When Ba2SnSb2 in No. 71 is calculated with r2SCAN+rVV10, the elastic tensor component C11 is 61.0 GPa, the elastic tensor component C12 is 34.2 GPa, the elastic tensor component C13 is 23.7 GPa, the elastic tensor component C22 is 54.7 GPa, the elastic tensor component C23 is 18.0 GPa and the elastic tensor component C33 is 82.4 GPa.
We ran DFT (r2SCAN) on ScPdGa2 in No. 63 and found that its formation energy from the elements is -0.79 eV atom⁻¹.
We ran r2SCAN+rVV10 on BaInGeF in No. 129 and found that its shear modulus is 23.9 GPa, its elastic modulus is 61.5 GPa, its Poisson ratio (ν) is 0.29, its crystal density is 6.03 g/cm3, its bulk modulus of elasticity is 46.7 GPa and its universal anisotropy factor AU is 0.33.
We ran DFT (r2SCAN) on SrPd4Ge in No. 12 and found that its imaginary part of the interband dielectric function at 3 eV is 10 and its imaginary part of the interband dielectric function at 5 eV is 4.4.
When Sr2Pd5Zn5 in Pmmm is calculated with DFT (r2SCAN), the K0 is 94 GPa.
When Ti2Cu in No. 139 is calculated with DFT (r2SCAN), the reflectance at 450 nm is 57 %, the reflectance at 550 nm is 63 %, the reflectance at 633 nm is 61 % and the reflectance at 650 nm is 61 %.
We ran r2SCAN+rVV10 shifted to the HSE06 gap on Rb2TmInI6 in No. 148 (remark: 4f levels left out) and found that its absorption threshold for vertical transitions at α = 1 μm⁻¹ is 3.27 eV, its computed absorption onset relative to the band gap is 0.01 eV, its absorption threshold for vertical transitions at α = 10 μm⁻¹ is 3.51 eV, its direct-transition absorption coefficient α(589 nm) is 0.00 per μm and its ideal solar cell efficiency for a 0.5 μm thick absorber with direct absorption only is 2.4 %.
We ran DFT (r2SCAN) on LaPt2Al9 in No. 141 and found that its mean Bader charge on lanthanum atoms is 1.34 e, its mean Bader charge on platinum atoms is -4.19 e and its mean Bader charge on aluminum atoms is 0.78 e.